First-principles data

hybrid DFT (HSE06) predicts that Hf3Zr3As3P2N [Cm] has an E$_f$ of -1.39 eV/atom. DFT (PBEsol) predicts that Mg2Si [Fm-3m] (+1% biaxial strain in the (111) plane) has a strain energy E$_s$ of 1.698 meV per atom and a ⟨σ$_∥$⟩ (tension positive) of 1.277 GPa. DFT (PBEsol) predicts that trigonal VTiSi$_2$C$_4$ [P3m1, No. 156] (lattice fixed to that of WTiSi$_2$C$_4$) (remark: without LO-TO splitting) has a highest optical phonon frequency at Γ of 787 1/cm. MACE-MPA-0 (machine-learned potential) predicts that hexagonal SrIr$_3$B$_2$ [P6/mmm, No. 191] has a Hill-averaged shear modulus G$_H$ of 121.8 GPa, an E$_{VRH}$ of 309.1 GPa, an elastic constant C$_{11}$ of 391.7 GPa, an elastic constant C$_{12}$ of 134.9 GPa, an elastic constant C$_{13}$ of 133.1 GPa and an elastic constant C$_{33}$ of 420.9 GPa. DFT (r2SCAN) predicts that orthorhombic MgYZn$_4$ [Immm, No. 71] has a volumetric mass density of 5.597 g cm⁻³, a mean nearest-neighbor separation of 2.678 angstrom, a unit-cell edge length a of 4.422 angstrom, a lattice constant b of 6.675 angstrom, a cell length c of 7.533 angstrom and a ⟨d⟩ from the Mg site to its 12 NNs of 3.036 angstrom. DFT (PBEsol) gives YLuPBiO8 [I-4m2] an E$_f$ of -2.45 eV/atom. DFT (r2SCAN) predicts that tetragonal NaHg$_2$GaS$_4$ [I-42m, No. 121] has a min. optical phonon freq. at Γ (imag. as negative) of 16.18 1/cm. DFT (r2SCAN) gives monoclinic Sr$_2$HgO$_2$Cl$_2$ [C2/m, No. 12] (-1% biaxial strain parallel to (001)) a mean atomic volume of 21.9 Å3/atom. DFT (r2SCAN) predicts that Cd3HgTe4 [R3m] (at 1 GPa) (remark: without LO-TO splitting) has a highest optical phonon frequency at Γ of 159 1/cm. DFT (LDA) gives orthorhombic InGaS$_2$Se [Cmc2$_1$, No. 36] an electron effective mass of 0.15 m₀. EAM (force field) predicts that PtAg5 [P-62m] has a mean atomic volume of 16.3 Å3/atom. DFT (LDA) predicts that monoclinic LaAlTe$_2$ [Pm, No. 6] (uniaxially strained by -1.2% along [001]) has a strain energy E$_s$ of 1.341 meV per atom and a uniaxial normal stress (compression negative) of -1.291 GPa.